crystal	space group	method	remark	maximum zone-center phonon frequency (no LO-TO splitting) [1/cm]
Ni2MgCa2	#71	r2SCAN	without LO-TO splitting	251